Within r2SCAN, Co2NiGe6 (space group P-3m1) is found to have a crystal density of 7.64 g/cm^3, an E_hull (compound itself excluded from the hull) of 48 meV per atom, a cohesive energy of 4.21 eV per atom and an electronic DOS g(E_F) of 0.28 per eV per atom.

Within r²SCAN+rVV10, CsBaP (space group P4/nmm) is found to have a crystal density of 4.00 g/cm^3, an E_hull (compound itself excluded from the hull) of 49 meV per atom and a cohesive energy of 3.06 eV per atom.

ErTaRu2 (space group Fm-3m) was studied in r2SCAN, where its crystal density equals 13.51 g/cm^3, its E_hull (compound itself excluded from the hull) equals 54 meV per atom and its electronic DOS g(E_F) equals 0.14 per eV per atom.

Bi2CdSr2 (space group Cmc2_1) was studied in r²SCAN+rVV10, where its crystal density equals 6.72 g/cm^3, its E_hull (compound itself excluded from the hull) equals -10 meV per atom and its cohesive energy equals 2.95 eV per atom.

CsSr2LaNi8P8 (space group P4/nmm) was studied in r2SCAN, where its crystal density equals 5.47 g/cm^3, its E_hull (compound itself excluded from the hull) equals 26 meV per atom, its cohesive energy equals 4.46 eV per atom and its electronic DOS g(E_F) equals 0.55 per eV per atom.

Within r2SCAN, C49 TiSi2 (space group Cmcm) is found to have a crystal density of 4.07 g/cm^3, an E_hull (compound itself excluded from the hull) of -16 meV per atom, a cohesive energy of 5.22 eV per atom and an electronic DOS g(E_F) of 0.24 per eV per atom. In the lab, it shows a density of 3.9 g/cm³ (C49).

Hf4NH5 (space group R3m) was studied in r2SCAN, where its crystal density equals 12.23 g/cm^3, its E_hull (compound itself excluded from the hull) equals 19 meV per atom, its cohesive energy equals 4.99 eV per atom and its electronic DOS g(E_F) equals 0.24 per eV per atom.

Nb3La3Sr2O14 (space group C2) was studied in r2SCAN, where its crystal density equals 5.62 g/cm^3, its E_hull (compound itself excluded from the hull) equals 28 meV per atom and its cohesive energy equals 6.74 eV per atom.

ZnCsBrCl2 (space group Pnma) was studied in r²SCAN+rVV10, where its crystal density equals 3.70 g/cm^3, its E_hull (compound itself excluded from the hull) equals 34 meV per atom and its cohesive energy equals 3.01 eV per atom.

LiYTi2O6 (space group Pmc21) was studied in r2SCAN, where its crystal density equals 4.41 g/cm^3, its E_hull (compound itself excluded from the hull) equals -7 meV per atom and its cohesive energy equals 6.59 eV per atom.

Within r2SCAN, Ta18Bi4O13 (space group P4/mmm) is found to have a crystal density of 13.03 g/cm^3, an E_hull (compound itself excluded from the hull) of 92 meV per atom, a cohesive energy of 6.94 eV per atom and an electronic DOS g(E_F) of 0.35 per eV per atom.

Within r²SCAN+D4, Li2LuCu2Te4 (space group P-3m1) is found to have a crystal density of 6.42 g/cm^3, an E_hull (compound itself excluded from the hull) of 29 meV per atom and an electronic DOS g(E_F) of 0.37 per eV per atom.

Within r2SCAN, YbTe (space group P63/mmc) is found to have a crystal density of 7.91 g/cm^3, an E_hull (compound itself excluded from the hull) of 49 meV per atom and a cohesive energy of 3.92 eV per atom.

SrPbMnUO6 (space group Pc) was studied in r²SCAN+U, where its crystal density equals 7.90 g/cm^3 and its E_hull (compound itself excluded from the hull) equals 48 meV per atom.

LiMg6CoTa4O18 (space group P3) was studied in r²SCAN+rVV10, where its crystal density equals 6.52 g/cm^3, its E_hull (compound itself excluded from the hull) equals 45 meV per atom and its cohesive energy equals 6.33 eV per atom.

Lu2Pb3O6 (space group R-3c) was studied in r2SCAN, where its crystal density equals 9.71 g/cm^3, its E_hull (compound itself excluded from the hull) equals 182 meV per atom and its cohesive energy equals 5.36 eV per atom.

Within r²SCAN+D4, W4TaH (space group Cmcm) is found to have a crystal density of 18.15 g/cm^3, an E_hull (compound itself excluded from the hull) of 173 meV per atom and an electronic DOS g(E_F) of 0.33 per eV per atom.

SnAu2Ge (space group Pmmn) was studied in r2SCAN, where its crystal density equals 11.41 g/cm^3, its E_hull (compound itself excluded from the hull) equals 63 meV per atom, its cohesive energy equals 3.47 eV per atom and its electronic DOS g(E_F) equals 0.33 per eV per atom.

Ga2ZnIr (space group P4_2/mnm) was studied in r2SCAN, where its crystal density equals 9.40 g/cm^3, its E_hull (compound itself excluded from the hull) equals -40 meV per atom, its cohesive energy equals 3.99 eV per atom and its electronic DOS g(E_F) equals 0.06 per eV per atom.

Within r2SCAN, Zr3N4 (space group Cmcm) is found to have a crystal density of 6.38 g/cm^3, an E_hull (compound itself excluded from the hull) of 31 meV per atom and a cohesive energy of 6.94 eV per atom. Measurements on Zr3N4 (phase not stated) find a density of 5.9 g/cm³.

Within PBEsol, Zr2N (space group P4_2/mnm) is found to have a crystal density of 6.92 g/cm^3, an E_hull (compound itself excluded from the hull) of -31 meV per atom and an electronic DOS g(E_F) of 0.49 per eV per atom.

alpha1-Cr2P2O7 was studied in r²SCAN+U, where its crystal density equals 3.52 g/cm^3 and its E_hull (compound itself excluded from the hull) equals 39 meV per atom.

Sc2Zn2O5 (space group R3m) was studied in r2SCAN, where its crystal density equals 4.55 g/cm^3, its E_hull (compound itself excluded from the hull) equals 106 meV per atom and its cohesive energy equals 5.57 eV per atom.

Within r²SCAN+U+rVV10, MnTlBr3 (space group Cmcm) is found to have a crystal density of 5.87 g/cm^3 and an E_hull (compound itself excluded from the hull) of 12 meV per atom. Measurements on MnTlBr3 (NH4CdCl3 type, Pnma) find a density of 5.77 g/cm³ (X-ray density).

Within r2SCAN, CsIO3 (space group I4cm) is found to have a crystal density of 4.96 g/cm^3, an E_hull (compound itself excluded from the hull) of -82 meV per atom and a cohesive energy of 3.11 eV per atom. When CsIO3 (monoclinic) is measured, the density is 4.85 g/cm³.

Within r2SCAN, ZnNiHoSi2 (space group I-4m2) is found to have a crystal density of 7.41 g/cm^3, an E_hull (compound itself excluded from the hull) of 27 meV per atom and an electronic DOS g(E_F) of 0.21 per eV per atom.

Within r2SCAN, rock-salt AgCl (space group Fm-3m) is found to have a crystal density of 5.58 g/cm^3, an E_hull (compound itself excluded from the hull) of -51 meV per atom and a cohesive energy of 2.73 eV per atom. As measured, it has a density of 5.56 g/cm³ (face centered cubic) and a cohesive energy of 533.3 kJ/mol, or 2.7636 eV per atom (298 K).

Within r²SCAN+rVV10, AlGaH4S2BrCl5 (space group P1) is found to have a crystal density of 2.35 g/cm^3, an E_hull (compound itself excluded from the hull) of -29 meV per atom and a cohesive energy of 3.15 eV per atom.

Within r²SCAN+U, cuprite Cu2O is found to have a crystal density of 6.12 g/cm^3 and an E_hull (compound itself excluded from the hull) of -25 meV per atom. Experiment gives Cu2O (Pn-3m) a density of 6.1047 g/cm³ (cuprite, 299 K, X-ray density).

BiY4CsTe4 (space group R3m) was studied in r2SCAN, where its crystal density equals 5.95 g/cm^3, its E_hull (compound itself excluded from the hull) equals 15 meV per atom, its cohesive energy equals 4.36 eV per atom and its electronic DOS g(E_F) equals 0.36 per eV per atom.

Be2PH (space group Cmcm) was studied in r2SCAN, where its crystal density equals 1.69 g/cm^3, its E_hull (compound itself excluded from the hull) equals 30 meV per atom and its cohesive energy equals 3.54 eV per atom.

Within r²SCAN+rVV10, SiClF3 (space group R3m) is found to have a crystal density of 2.22 g/cm^3, an E_hull (compound itself excluded from the hull) of 16 meV per atom and a cohesive energy of 4.67 eV per atom.